Calculated properties

HgAsP in R3m, no. 160 / r²SCAN / Voigt–Reuss–Hill shear modulus: 13.53 GPa / Young's modulus (Voigt–Reuss–Hill average): 34.26 GPa / single-crystal elastic constant C11: 95.58 GPa / single-crystal elastic constant C12: 19.69 GPa / single-crystal elastic constant C13: 6.95 GPa
Pt3AgCu8 in Pmmm, no. 47, Fe dopant on a Pt site (Fe_Pt) (next to 12 Cu), 1 of 12 replaced / r²SCAN / D(E) averaged from about 0.4 eV below to about 0.4 eV above EF: 0.406 states/eV per atom / spin polarization near EF: -14.42 % / total spin moment per cell: 3.686 μB / highest spin moment of any atom: 3.258 μB